Simulation summary

According to r²SCAN+rVV10, rhombohedral AuRbCsBr [R3m] has an electron mass (in the ab plane) of 0.49 m_e and an electron mass (along c) of 0.35 m_e.
According to r²SCAN+U+rVV10 shifted to the HSE06 gap, trigonal VHfI6 [P-31m] has a computed onset above band gap of 0.03 eV, an onset of direct absorption at 10 per μm of 2.58 eV, a direct absorption at 589 nm of 0.00 per μm and an efficiency of an ideal solar cell 0.5 μm thick by direct absorption of 11.4 %.
According to DFT (r2SCAN), monoclinic CoBa3C4 [C2/m] has a states at the Fermi level per eV per atom of its element (Ba 5d) of 0.50, a states at the Fermi level per eV per atom of its element (Co 3d) of 0.18 and a states at the Fermi level per eV per atom of its element (C 2p) of 0.19.
According to DFT (r2SCAN), LiAm2O3 [Immm] has a reflectance (450 nm) of 11 %, a reflectance (550 nm) of 16 %, a reflectance (633 nm) of 20 % and a reflectance (650 nm) of 20 %.
According to r²SCAN+rVV10, La10Re2Br15 [P-1] has a mean Bader charge (La) of 1.55 e, a mean Bader charge (Re) of -2.18 e and a mean Bader charge (Br) of -0.74 e.
At the DFT (r2SCAN) level, trigonal Cs2ZrAs2O8 [P-3] shows a quadrupole coupling size (Zr) of 7.91 MHz, a highest NQR line (Zr) of 2.37 MHz, a field gradient Vzz (As) of -5.97 ×10²¹ V/m², a field gradient's asymmetry (As) of 0.00, a quadrupole coupling size (As) of 44.9 MHz and a highest NQR line (As) of 22.5 MHz.
According to DFT (r2SCAN), hexagonal Hf5Sc [P-62m] (remark: metallic, and in good metals electrons carry most of the heat) has an electronic thermal conductivity by Wiedemann Franz at 300 K of 20 W/(m K), a bulk over shear modulus of 1.63, a longitudinal sound speed of 3.97 km/s, a transverse sound speed of 2.31 km/s, a mean sound speed of 2.56 km/s, a Debye temperature of 270 K and a minimum lattice thermal conductivity of 0.60 W/(m K).
At the r²SCAN+U+rVV10 level, triclinic Os2CoF12 [P-1] shows a magnetic moment of 0.00 μB per atom.
According to hybrid DFT (HSE06), cubic Zn4Na3F12 [Im-3] has a computed band gap of 0.00 eV.
According to r²SCAN+rVV10, monoclinic SnPd4Te5 [C2/m] has an interband ε2 (0.5 eV) of 48, an interband ε2 (0.75 eV) of 34, an interband ε2 (1 eV) of 32, an interband ε2 (1.25 eV) of 33, an interband ε2 (1.5 eV) of 26 and an interband ε2 (2 eV) of 21.
At the r²SCAN+U level, orthorhombic CaV2O10P2 [Fdd2] shows a shear modulus of 73.9 GPa, a Young's modulus of 185 GPa, a Poisson ratio of 0.25, a density of 3.63 g/cm³, a hydrostatic bulk modulus of 121 GPa and a universal anisotropy index of 0.35.
According to r²SCAN + SOC, FePd3Pt2 [Cmmm] has a magnetic anisotropy constant of 1.01 MJ/m³, a magnetic anisotropy energy of 0.56 meV per magnetic atom, a magnetic anisotropy field of 3.8 T, a magnetic hardness parameter of 1.70, a bound on the energy product of 88 kJ/m³ and a spin magnetisation of 0.66 T.